Task: estimate the MACE-MPA-0 (machine-learned potential) result for the (010) face of Ba2LaSbO6 (space group C2/m, #12) (thickness t = 9.1 Å).
Answer: surface energy γ 1.23 J/m^2

Q: What does LDA give for the (11-20) face of MgScGaO4 (space group R3m, #160) (thickness t = 8.2 Å) (remark: doubtful: it includes the strain energy of another functional's geometry)?
A: The surface energy γ is 1.39 J/m^2.

Task: estimate the vdW-DF-C09 result for the (001) face of OI-hafnium(IV) oxide (thickness t = 10.1 Å) (remark: doubtful: it includes the strain energy of another functional's geometry).
Answer: surface energy γ 2.10 J/m^2

Task: estimate the r2SCAN result for the (110) surface of γ-TiAl (space group P4/mmm) (4.0 Å film).
Answer: surface energy γ 1.84 J/m^2

Task: estimate the r2SCAN result for the (010) surface of PtGe2 (space group Pnnm) (6.2 Å film) (remark: doubtful: it includes the strain energy of another functional's geometry).
Answer: surface energy γ 1.15 J/m^2

Task: estimate the r2SCAN result for the (010) face of ordered Ta0.5Nb0.5C (space group C2/m, #12) (thickness t = 4.7 Å).
Answer: surface energy γ 3.46 J/m^2

Q: What does PBEsol give for the (100) surface of Ga4AlP2As3 (space group I-4m2) (3.9 Å film)?
A: The surface energy γ is 0.63 J/m^2.

Task: estimate the revPBE result for the (11-20) face of RuRh (space group R-3m, #166) (thickness t = 5.3 Å) (remark: doubtful: it includes the strain energy of another functional's geometry).
Answer: surface energy γ 2.48 J/m^2